DFT results

With r2SCAN, we obtain for monoclinic YbNbO4 (T = 300 K) a frequency at 50% cumulative lattice thermal conductivity for 100 nm grains of 84 cm-1 and a frequency at 90% cumulative lattice thermal conductivity for 100 nm grains of 367 cm-1.

With HSE06 with spin–orbit coupling, we obtain for holes in GaP a Seebeck coefficient at 300 K and a carrier concentration of 1e+18 cm⁻³ of 502 uV/K, a Seebeck coefficient at 300 K and a carrier concentration of 1e+19 cm⁻³ of 310 uV/K, a Seebeck coefficient at 300 K and a carrier concentration of 1e+20 cm⁻³ of 147 uV/K and a Seebeck coefficient at 300 K and a carrier concentration of 1e+21 cm⁻³ of 42 uV/K.

With HSE06, we obtain for Y5AgSe8 in F-43m, no. 216 an electronic dielectric constant of 5.73, a refractive index n of 2.39, a birefringence magnitude of 0.000, a R (below E_g) of 0.169 and an electronic part of the polarisability (α_el) of 59.4 Å³ per formula unit.

With r2SCAN, we obtain for ordered Ba0.5Sr0.5BiO3 in P21, no. 4 (T = 300 K) a 50% thermal conductivity accumulation frequency of 43 cm-1 and a 90% thermal conductivity accumulation frequency of 345 cm-1.